Calculated properties

Formula; Symmetry; Functional; Remark; Formation enthalpy [eV atom⁻¹]
PbCuSe2; P4/mmm; r2SCAN; -; -0.15
In2GaAsSb2; Imm2; r2SCAN+rVV10; doubtful: it includes the strain energy of another functional's geometry; -0.21